First-principles data

1. Ge(100)-(2×1), with one OH and one H on each dimer, and every OH on the same side of the row, N atom (in C9H17N2Zr; bonded to 2 C and Zr; accepting an H bond from O; one of 2 alike) of the adsorbed product of the step O-H* + ZrCp(NMe2)3 → O-Zr(C5H5)(NMe2)2* + HNMe2, coverage 0.78 per nm²: r²SCAN on r²SCAN+rVV10 geometries (remark: the product may have lower forms) ground-state QTAIM charge of N -1.28 e, q<sub>Bader</sub>(N) with the core hole (hole charge included) -1.22 e, increase in the adsorbate's Bader electron population with the core hole (an overestimate of the charge transfer) 0.16, full span of initial-state N 1s XPS shifts within the set of like atoms (highest − lowest) 0.11 eV
2. the reaction SiH2I2* → SiHI2* + H* on Si-terminated PtSi(011) (axes b < a < c) precovered with 6.3 I per nm², 1.58 nm² cell: harmonic transition-state theory on r²SCAN+rVV10//rev-vdW-DF2 (remark: the same calculation in rev-vdW-DF2 missed its lab check on clean surfaces' barriers) log10 γ (reaction probability per gas-phase collision with the surface, no blocking by the layer, 300 °C) -17.2
3. amorphous In-Zn oxide (In:Zn = 1:2), In atom (bonded to 6 O at 2.12 to 2.30 Å), defect-free, quenched sample 6: r²SCAN with semicore states (remark: such values missed their lab check, which had only other elements; a learned potential made the glass) C_Q (e²qQ/h) of ¹¹⁵In 107 MHz
4. protolytic elimination of HF from InHF<sub>2</sub> + H<sub>2</sub> to form InH<sub>2</sub>F in the gas phase: PBE0-D3(BJ)//ωB97X-D3(BJ) ΔH<sub>r</sub>(T = 298 K) 37.1 kJ/mol
5. a free-standing (011) film of 12 cation layers cut from polar orthorhombic (Pca21) ZrO2, polar axis c, with 1 × (F⁻ added on the positive face and O replaced by F on the negative face) per 38 Å² cell: one-shot HSE06 on r²SCAN+rVV10 orbitals and geometries (remark: not checked against measurements; the bare film is only metastable) ΔE per added surface charge pair vs. the bare slab (HF consumed, H<sub>2</sub>O released, ΔE < 0 is favorable) -4.507 eV, change in ionization potential relative to the bare film (from the bulk VBM, averaged over both surfaces) 1.03 eV
6. bulk LaCl3 (space group P63/m), etch reaction LaCl3(s) + 3 HNMe2(g) → La(NMe2)3(g) + 3 HCl(g): ωB97M-V//r²SCAN+rVV10 (remark: only r2SCAN+rVV10 has a lab check's verdict) overall energy of reaction per atom etched 8.30 eV
7. Rh(acac)3* on Rh(211) with 5.6 O* per nm², 1.78 nm² cell, acac: acetylacetonate: r²SCAN+rVV10//rev-vdW-DF2 (remark: the same calculation in rev-vdW-DF2 missed its lab check on clean surfaces; the slab's lower magnetic state isn't used) E<sub>ads</sub> (negative if bound) -1.95 eV, weakening of adsorption relative to the clean surface (positive if weaker) 1.54 eV
8. m-HfO<sub>2</sub>, (W<sub>Hf</sub> + C<sub>O</sub>) complex, charge +1, spin 1/2, on the O site with 4 Hf at a mean 2.20 Å, about C1 symmetry, nucleus: Hf with 6 O at 2.02 to 2.29 Å and 1 C at 2.33 Å, 2.33 Å from the atom with the most spin: r²SCAN on HSE06 geometries (remark: this charge is never the stable one) spin density integrated over the atom's Voronoi cell 0.016 electrons
9. β-phase Si<sub>3</sub>N<sub>4</sub>(0001) at coverages of 6.0 NH<sub>2</sub> nm⁻² and 6.0 NH nm⁻², reaction N-Ti(NMe2)3* + N2H4 → N-Ti(NMe2)2(NHNH2)* + HNMe2 (co-reactant's ligand exchange; following N-H* + Ti(NMe2)4 → N-Ti(NMe2)3* + HNMe2; the grafted Ti is bonded to one NH of the surface), simulation cell of area 1.50 nm²: transition-state theory on rev-vdW-DF2//r²SCAN+rVV10 (remark: r2SCAN+rVV10 missed its lab check on barriers) log10 of the barrier-crossing rate in s⁻¹ per vacant site from the gas phase at 100 °C and 1 Torr -1.6, log10 of the barrier-crossing rate in s⁻¹ per vacant site from the gas phase at 200 °C and 1 Torr -0.9, log10 of the barrier-crossing rate in s⁻¹ per vacant site from the gas phase at 300 °C and 1 Torr -0.4, log10 of the barrier-crossing rate in s⁻¹ per vacant site from the gas phase at 400 °C and 1 Torr 0.0, common logarithm of the rate coefficient in s⁻¹ for reaction from the adsorbed state at T = 100 °C 2.5, common logarithm of the rate coefficient in s⁻¹ for reaction from the adsorbed state at T = 200 °C 4.8
10. amorphous SiO2 with 4.1 OH per nm², band of the O-H stretch of hydrogen-bonded OH bonded to Si (the lower in wavenumber of 2 such; one mode per cell) at the reacting site before the step O-H* + SiMe3(NEt2) → O-SiMe2(NEt2)* + CH4, 1.5 nm² cell: GGA-PBEsol (remark: not checked against measurements; one small patch, and a learned potential made the glass; rough, from few k-points) infrared band strength per cell, summed over the two in-plane axes 2600 km/mol
11. MgZnO2 (space group Pmc21), As on Mg's site, an ordered alloy: DD-RSH-CAM (remark: the host's gap may be too wide) ε(3+/+) − E<sub>v</sub> 3.48 eV, E<sub>c</sub> − ε(3+/+) 2.25 eV
12. zinc-blende SiGe, Cd<sub>Si</sub> center, an ordered alloy, charge -1, spin 1/2, about Cs symmetry, nucleus: Si with 4 Ge at 2.40 Å, 5.95 Å from the atom with the most spin, mean of 2 alike: DD-PBE0 on HSE06 geometries (remark: sensitive to the k-mesh) spin density integrated over the atom's Voronoi cell 0.016 electrons